Computed values

film of NdHg(110) (Pm3̄m) on W(110) (Im3̄m) by r²SCAN+rVV10 -> work of separation W_sep 3.01 J m⁻², minimum distance across the interface d_min 2.80 Å, contact potential V_c -1.57 eV
Fm-3m NiSi2(111) on R3m InGaZnO4(11-20) by r²SCAN+rVV10 (remark: this method failed a lab check: work of separation) -> work of separation W_sep 1.60 J m⁻²
film of CuAl₂(110) (I4/mcm) on C(0001) (P6₃/mmc) by r²SCAN+rVV10 -> work of separation W_sep 0.398 J m⁻², minimum distance across the interface d_min 3.20 Å, contact potential V_c 0.204 eV
P-62m Pt2Ge(10-11) on P63mc AlN(10-10) by r²SCAN+rVV10 (remark: this method failed a lab check: work of separation) -> work of separation W_sep 2.39 J m⁻²
Fddd TiSi2(111) on Fm-3m MgO(100) by r²SCAN+rVV10 with HSE06 band edges (remark: this method failed a lab check: a barrier's change between two metals on one substrate) -> φ_Bn 3.38 eV, φ_Bp 3.31 eV
1L-α-In₂Se₃ (tetrahedral In down) supported on Ag(111) by r²SCAN+rVV10 -> unrelaxed work of separation W_sep 0.555 J m⁻², interfacial separation d_int 2.72 Å, contact work function 4.36 eV, VL shift on addition of the two-dimensional layer 1.16 eV
film of Na(110) (Im3̄m) on Mo₃Ge(100) (Pm3̄n) by r²SCAN+rVV10 -> work of separation W_sep 1.54 J m⁻², minimum distance across the interface d_min 3.10 Å, contact potential V_c -1.74 eV
Ge–Si₀.₈₁₂₅Ge₀.₀₆₂₅Sn₀.₁₂₅ heterointerface on a (001) Ge substrate by HSE06 + spin-orbit coupling -> valence band offset E_v(Ge) − E_v(Si₀.₈₁₂₅Ge₀.₀₆₂₅Sn₀.₁₂₅) 0.352 eV, calculated energy gap of Ge 0.716 eV
film of HfB₂(101̄1) (P6/mmm) on Ta₂B(211) (I4/mcm) by r²SCAN+rVV10 -> work of separation W_sep 4.17 J m⁻², minimum distance across the interface d_min 1.79 Å, contact potential V_c -0.198 eV
Fm-3m Ag(111) on P-3m1 AgScSe2(10-10) by r²SCAN+rVV10 -> minimum distance across the interface d_min 2.60 Å
AgNb/HfO₂ interface by r2SCAN (remark: a learned potential made the glass; this method failed a lab check: effective work function on HfO₂) -> effective work function (EWF) 3.86 eV
SrAu₂O₄(110) (I4₁/a) deposited on BaAl₂O₄(0001) (P6₃22), coincidence cell 2 by r²SCAN+rVV10 with HSE06 band edges -> valence band offset E_v(SrAu₂O₄) − E_v(BaAl₂O₄) 0.752 eV, conduction band offset E_c(SrAu₂O₄) − E_c(BaAl₂O₄) -1.75 eV
AgGaS₂(103) (I4̄2d) deposited on Si(111) (Fd3̄m), coincidence cell 3 by r²SCAN+rVV10 with HSE06 band edges -> valence band offset E_v(AgGaS₂) − E_v(Si) -0.532 eV, conduction band offset E_c(AgGaS₂) − E_c(Si) 0.623 eV
orthorhombic MnCoSi (Pnma) by r2SCAN -> bulk elastic modulus 168 GPa
1L-α-In₂Se₃ (octahedral In down) supported on Mo(111) by r²SCAN+rVV10 (remark: the sheet didn't stay whole) -> unrelaxed work of separation W_sep 5.11 J m⁻², interfacial separation d_int 1.35 Å, contact work function 4.13 eV, VL shift on addition of the two-dimensional layer 0.294 eV
KBaHg₆ (P6̄m2, No. 187) by r²SCAN+rVV10 -> adhesion energy per unit area on α-Al2O3(0001) calculated with r2SCAN+rVV10 1.24 J m⁻², W_ad/W_coh on α-Al2O3(0001) (r2SCAN+rVV10) 1.2